Computed values

RPBE ΔSCF on r2SCAN+rVV10 geometries run on pristine copper (111) substrate, S atom (bonded to H and C, and to Cu of the surface) of intact adsorbed EtSH, adsorbate coverage of 1.14 per nm² (remark: not checked against measurements) finished: core-level S 2p3/2 binding-energy shift (relative to S bonded to H and C in gaseous EtSH, after adding the adsorbate-free surface's work function) = -0.95 eV
r2SCAN ΔSCF on r2SCAN+rVV10 geometries run on bare Mo(110), S atom (in CH3OS; bonded to O and C, and to 2 Mo of the surface) of reacted MeSO3H (split into CH3OS (on Mo), O (on Mo) and OH (on Mo)), coverage 0.89 per nm² (remark: not checked against measurements; other products may be lower) finished: core-level S 2p3/2 binding-energy shift (relative to S bonded to 3 O and C in gaseous MeSO3H, after adding the adsorbate-free surface's work function) = -5.85 eV, initial-state part of the S 2p3/2 shift (relative to S bonded to 3 O and C in gaseous MeSO3H, after adding the adsorbate-free surface's work function) = -2.09 eV, final-state (screening) part of the S 2p3/2 shift (relative to S bonded to 3 O and C in gaseous MeSO3H, after adding the adsorbate-free surface's work function) = -3.76 eV
r2SCAN ΔSCF on r2SCAN+rVV10 geometries run on bare GaN(10-10) surface, S atom (in SH; bonded to H, and to Ga of the surface) of reacted H2S (split into SH (on Ga) and H (on N)), adsorbate coverage of 1.01 per nm² (remark: not checked against measurements; other products may be lower) finished: sulfur 2p3/2 core-electron binding energy shift (ΔCEBE) from S bonded to 2 H in gaseous H2S = -3.22 eV, initial-state contribution to the S 2p3/2 core-level shift relative to S bonded to 2 H in gas-phase H2S = -0.75 eV, core-hole screening part of the S 2p3/2 CLS relative to S coordinated to 2 H in an isolated H2S molecule = -2.47 eV
PBEsol ΔSCF on r2SCAN+rVV10 geometries run on amorphous Al2O3 with a surface OH density of 7.2 nm⁻², S atom (in CH3O3S; bonded to 3 O and C) of reacted MeSO3H (split into CH3O3S (on Al) and H (on O)), adsorbate coverage of 0.90 per nm² (remark: not checked against measurements; one small patch, and a learned potential made the glass; the surface is metastable, as it has a lower form; other products may be lower) finished: S 2p3/2 core-level shift relative to S bonded to 3 O and C in gas-phase MeSO3H = -0.95 eV
PBEsol ΔSCF on r2SCAN+rVV10 geometries run on hydroxylated monoclinic ZrO2(-111), with 4.5 bridging OH per nm², S atom (in C2H5S; bonded to C, and to Zr of the surface; accepting 2 H bonds from O) of reacted EtSH (split into C2H5S (on Zr) and H (on O)), coverage 0.75 per nm² (remark: not checked against measurements; other products may be lower) finished: ΔBE(S 2p3/2) vs. S bonded to H and C in EtSH(g) = -3.06 eV
RPBE ΔSCF on r2SCAN+rVV10 geometries run on Ru(0001)-(2×2) with 0.25 ML of O in hcp sites, S atom (in CH3O3S; bonded to 3 O and C) of reacted MeSO3H (split into CH3O3S (on Ru) and H (on O)), adsorbate coverage of 0.99 per nm² (remark: not checked against measurements; other products may be lower) finished: core-level S 2p3/2 binding-energy shift (relative to S bonded to 3 O and C in gaseous MeSO3H, after adding the adsorbate-free surface's work function) = -1.27 eV
r2SCAN ΔSCF on r2SCAN+rVV10 geometries run on pristine iridium (111) substrate, S atom (in OS; bonded to O, and to 2 Ir of the surface) of reacted SOCl2 (split into OS (on Ir) and 2 × Cl (on Ir)), adsorbate coverage of 0.98 per nm² (remark: not checked against measurements; other products may be lower) finished: S 2p3/2 core-level shift relative to S bonded to O and 2 Cl in gas-phase SOCl2, with the work function of the adsorbate-free surface added = -5.47 eV, initial-state part of the S 2p3/2 shift (relative to S bonded to O and 2 Cl in gaseous SOCl2, after adding the adsorbate-free surface's work function) = -1.78 eV, final-state (screening) part of the S 2p3/2 shift (relative to S bonded to O and 2 Cl in gaseous SOCl2, after adding the adsorbate-free surface's work function) = -3.69 eV
RPBE ΔSCF on r2SCAN+rVV10 geometries run on pristine tungsten (110) substrate, S atom (bonded to 3 W of the surface) of reacted thiophene (split into C4H4 (on W) and S (on W)), adsorbate coverage of 0.88 per nm² (remark: not checked against measurements; other products may be lower) finished: core-level S 2p3/2 binding-energy shift (relative to S bonded to 2 C in gaseous thiophene, after adding the adsorbate-free surface's work function) = -3.39 eV
HSE06 ΔSCF on r2SCAN+rVV10 geometries run on bare AlN(10-10) surface, S atom (bonded to H and C, and to Al of the surface) of intact adsorbed EtSH, adsorbate coverage of 1.08 per nm² (remark: not checked against measurements; at best metastable, as a reacted form is lower) finished: ΔBE(S 2p3/2) vs. S bonded to H and C in EtSH(g) = 0.26 eV
PBEsol ΔSCF on r2SCAN+rVV10 geometries run on HfO2(-111) (monoclinic, hydroxylated, 2.3 terminal OH nm⁻² + 2.3 bridging OH nm⁻²), S atom (bonded to H and C, and to Hf of the surface; donating an H bond to O) of intact adsorbed EtSH, adsorbate coverage of 0.76 per nm² (remark: not checked against measurements) finished: ΔBE(S 2p3/2) vs. S bonded to H and C in EtSH(g) = -1.05 eV
r2SCAN ΔSCF on r2SCAN+rVV10 geometries run on bare NiSi(010), in the setting Pnma, whose b is the shortest axis, S atom (in F3S; bonded to 3 F, and to Ni of the surface) of reacted SF6 (split into F3S (on Ni) and 3 × F (on Si)), coverage 0.89 per nm² (remark: not checked against measurements; the thin slab distorts; the surface is metastable, as it has a lower form; other products may be lower) finished: ΔEB(S 2p3/2) relative to S bound to 6 F in SF6(g), with the adsorbate-free work function φ added to the Fermi-referenced EB = -7.82 eV, S 2p3/2 binding-energy shift excluding final-state relaxation, with the pre-adsorption surface work function added (reference: S bonded to 6 F in gas-phase SF6) = -3.22 eV, screening contribution to the S 2p3/2 binding energy shift with respect to S bound to 6 F in gaseous SF6, with the work function of the adsorbate-free surface added = -4.60 eV
PBEsol ΔSCF on r2SCAN+rVV10 geometries run on amorphous SiO2 with a surface OH density of 4.1 nm⁻², S atom (in a molecule with no bond to the surface; bonded to H and C; accepting 2 H bonds from O) of intact adsorbed BuSH, adsorbate coverage of 0.69 per nm² (remark: not checked against measurements; one small patch, and a learned potential made the glass; the surface is metastable, as it has a lower form) finished: core-level S 2p3/2 binding-energy shift (relative to S bonded to H and C in gaseous BuSH) = 0.50 eV
PBEsol ΔSCF on r2SCAN+rVV10 geometries run on clean C54 TiSi2(001) surface, S atom (bonded to 2 C, and to Ti of the surface) of intact adsorbed thiophene, adsorbate coverage of 0.64 per nm² (remark: not checked against measurements; the thin slab distorts; the surface is metastable, as it has a lower form) finished: core-level S 2p3/2 binding-energy shift (relative to S bonded to 2 C in gaseous thiophene, after adding the adsorbate-free surface's work function) = -2.67 eV
RPBE ΔSCF on r2SCAN+rVV10 geometries run on pristine rhodium (111) substrate, S atom (bonded to 2 O, and to 2 Rh of the surface) of intact adsorbed SO2, adsorbate coverage of 1.01 per nm² (remark: not checked against measurements) finished: ΔEB(S 2p3/2) relative to S bound to 2 O in SO2(g), with the adsorbate-free work function φ added to the Fermi-referenced EB = -4.53 eV
RPBE ΔSCF on r2SCAN+rVV10 geometries run on bare RuAl(110) surface, S atom (bonded to O and Cl, and to Al of the surface) of intact adsorbed SOCl2, adsorbate coverage of 1.00 per nm² (remark: not checked against measurements; partly dissociated, with a bond stretched by over 18%; at best metastable, as a reacted form is lower) finished: S 2p3/2 core-level shift relative to S bonded to O and 2 Cl in gas-phase SOCl2, with the work function of the adsorbate-free surface added = -6.58 eV
r2SCAN ΔSCF on r2SCAN+rVV10 geometries run on clean amorphous InGaZnO4 surface, S atom (in SH; bonded to H, and to 2 Zn of the surface) of reacted H2S (split into SH (on Zn) and H (on O)), adsorbate coverage of 0.86 per nm² (remark: not checked against measurements; one small patch, and a learned potential made the glass; other products may be lower) finished: sulfur 2p3/2 core-electron binding energy shift (ΔCEBE) from S bonded to 2 H in gaseous H2S = -1.57 eV, initial-state contribution to the S 2p3/2 core-level shift relative to S bonded to 2 H in gas-phase H2S = 0.83 eV, core-hole screening part of the S 2p3/2 CLS relative to S coordinated to 2 H in an isolated H2S molecule = -2.40 eV
PBEsol ΔSCF on r2SCAN+rVV10 geometries run on bare TiN(100) surface, S atom (in CH3O2S; bonded to 2 O and C) of reacted MeSO3H (split into CH3O2S (on Ti) and OH (on Ti)), adsorbate coverage of 0.86 per nm² (remark: not checked against measurements; other products may be lower) finished: core-level S 2p3/2 binding-energy shift (relative to S bonded to 3 O and C in gaseous MeSO3H, after adding the adsorbate-free surface's work function) = -4.91 eV
r2SCAN ΔSCF on r2SCAN+rVV10 geometries run on p(2×2) asymmetric-dimer reconstruction of clean Si(100), S atom (bonded to 2 O) of intact adsorbed SO2, adsorbate coverage of 0.85 per nm² (remark: not checked against measurements; less sure, as electrons probably drifted into a level that the hole pulls down) finished: sulfur 2p3/2 core-electron binding energy shift (ΔCEBE) from S bonded to 2 O in gaseous SO2 = -5.26 eV, core-hole screening part of the S 2p3/2 CLS relative to S coordinated to 2 O in an isolated SO2 molecule = -3.34 eV
RPBE ΔSCF on r2SCAN+rVV10 geometries run on bare NiAl(110) surface, S atom (bonded to 2 H, and to Ni of the surface) of intact adsorbed H2S, adsorbate coverage of 1.08 per nm² (remark: not checked against measurements) finished: ΔEB(S 2p3/2) relative to S bound to 2 H in H2S(g), with the adsorbate-free work function φ added to the Fermi-referenced EB = -1.63 eV
HSE06 ΔSCF on r2SCAN+rVV10 geometries run on clean β-Ga2O3(010) slab, S atom (in C2H5S; bonded to C, and to 2 Ga of the surface) of reacted EtSH (split into C2H5S (on Ga) and H (on O)), adsorbate coverage of 0.73 per nm² (remark: not checked against measurements; the surface is metastable, as it has a lower form; other products may be lower) finished: ΔBE(S 2p3/2) vs. S bonded to H and C in EtSH(g) = -0.53 eV
HSE06 ΔSCF on r2SCAN+rVV10 geometries run on bare InP(110) surface, S atom (bonded to H and C, and to In of the surface) of intact adsorbed EtSH, adsorbate coverage of 0.68 per nm² (remark: not checked against measurements) finished: ΔBE(S 2p3/2) vs. S bonded to H and C in EtSH(g) = -0.50 eV
r2SCAN ΔSCF on r2SCAN+rVV10 geometries run on clean c-TaN(100) with a distorted structure, S atom (in F2S; bonded to 2 F, and to Ta of the surface) of reacted SF6 (split into F2S (on Ta) and 4 × F (on Ta)), adsorbate coverage of 0.65 per nm² (remark: not checked against measurements; the thin slab distorts; the surface is metastable, as it has a lower form; the slab is probably too thin, so it may be 0.4 eV off; other products may be lower) finished: ΔEB(S 2p3/2) relative to S bound to 6 F in SF6(g), with the adsorbate-free work function φ added to the Fermi-referenced EB = -11.36 eV, S 2p3/2 binding-energy shift excluding final-state relaxation, with the pre-adsorption surface work function added (reference: S bonded to 6 F in gas-phase SF6) = -6.99 eV, screening contribution to the S 2p3/2 binding energy shift with respect to S bound to 6 F in gaseous SF6, with the work function of the adsorbate-free surface added = -4.37 eV
PBEsol ΔSCF on r2SCAN+rVV10 geometries run on hydroxylated (111) surface of MgO with a bridging OH coverage of 13.1 nm⁻², S atom (in C2H5S, which has no bond to the surface; bonded to C) of the adsorbed product of the step OH* + EtSH → SEt* + H2O, adsorbate coverage of 1.09 per nm² (remark: not checked against measurements; the product may have lower forms) finished: ΔBE(S 2p3/2) vs. S bonded to H and C in EtSH(g) = -5.01 eV
HSE06 ΔSCF on r2SCAN+rVV10 geometries run on bare bixbyite In2O3(111), S atom (in C2H5S; bonded to C, and to 2 In of the surface) of reacted EtSH (split into C2H5S (on In) and H (on O)), coverage 0.56 per nm² (remark: not checked against measurements; other products may be lower) finished: ΔBE(S 2p3/2) vs. S bonded to H and C in EtSH(g) = -2.15 eV